Cs4CuSb2Br12 (space group C2/m, monoclinic)
functional: r2SCAN+U+rVV10
plasma frequency: 1.09 eV
root mean square (RMS) electron velocity on the Fermi surface: 3.28 ×10⁵ m/s
λ × ρ0: 144 ×10⁻¹⁶ Ω m²
smallest principal plasma frequency: 0.57 eV
ħω_p (max): 1.70 eV
electrical resistivity times electron mean free path (ρ·λ) for transport along the best axis: 61.1 ×10⁻¹⁶ Ω m²

PdZn2Al (space group P4/mmm, tetragonal)
functional: r²SCAN
plasma frequency: 8.06 eV
root mean square (RMS) electron velocity on the Fermi surface: 12.8 ×10⁵ m/s
λ × ρ0: 9.84 ×10⁻¹⁶ Ω m²
smallest principal plasma frequency: 7.82 eV
ħω_p (max): 8.18 eV
electrical resistivity times electron mean free path (ρ·λ) for transport along the best axis: 9.69 ×10⁻¹⁶ Ω m²

Pd14PtTe (space group Amm2, orthorhombic)
functional: r²SCAN
plasma frequency: 2.87 eV
root mean square (RMS) electron velocity on the Fermi surface: 1.91 ×10⁵ m/s
λ × ρ0: 13.6 ×10⁻¹⁶ Ω m²
smallest principal plasma frequency: 2.14 eV
ħω_p (max): 3.21 eV
electrical resistivity times electron mean free path (ρ·λ) for transport along the best axis: 11.1 ×10⁻¹⁶ Ω m²

Sc2Zr3Zn3 (space group Immm, orthorhombic)
functional: r²SCAN
plasma frequency: 2.44 eV
root mean square (RMS) electron velocity on the Fermi surface: 2.52 ×10⁵ m/s
λ × ρ0: 22.4 ×10⁻¹⁶ Ω m²
smallest principal plasma frequency: 1.67 eV
ħω_p (max): 2.90 eV
electrical resistivity times electron mean free path (ρ·λ) for transport along the best axis: 16.5 ×10⁻¹⁶ Ω m²

BaYCo4P4 (space group P4/mmm, tetragonal)
functional: r²SCAN
plasma frequency: 3.70 eV
root mean square (RMS) electron velocity on the Fermi surface: 4.27 ×10⁵ m/s
λ × ρ0: 16.6 ×10⁻¹⁶ Ω m²
smallest principal plasma frequency: 2.12 eV
ħω_p (max): 4.27 eV
electrical resistivity times electron mean free path (ρ·λ) for transport along the best axis: 12.8 ×10⁻¹⁶ Ω m²

CeFe2Si2 (space group I4/mmm, tetragonal)
functional: r²SCAN
plasma frequency: 1.92 eV
root mean square (RMS) electron velocity on the Fermi surface: 2.08 ×10⁵ m/s
λ × ρ0: 35.0 ×10⁻¹⁶ Ω m²
smallest principal plasma frequency: 1.79 eV
ħω_p (max): 2.14 eV
electrical resistivity times electron mean free path (ρ·λ) for transport along the best axis: 34.4 ×10⁻¹⁶ Ω m²

Sr12RhPd6 (space group R-3, rhombohedral)
functional: r²SCAN
plasma frequency: 1.75 eV
root mean square (RMS) electron velocity on the Fermi surface: 2.84 ×10⁵ m/s
λ × ρ0: 50.4 ×10⁻¹⁶ Ω m²
smallest principal plasma frequency: 1.72 eV
ħω_p (max): 1.76 eV
electrical resistivity times electron mean free path (ρ·λ) for transport along the best axis: 49.4 ×10⁻¹⁶ Ω m²

Ca3IrIn3Ge2 (space group P-62m, hexagonal)
functional: r²SCAN
plasma frequency: 3.42 eV
root mean square (RMS) electron velocity on the Fermi surface: 3.93 ×10⁵ m/s
λ × ρ0: 19.8 ×10⁻¹⁶ Ω m²
smallest principal plasma frequency: 3.22 eV
ħω_p (max): 3.52 eV
electrical resistivity times electron mean free path (ρ·λ) for transport along the best axis: 19.1 ×10⁻¹⁶ Ω m²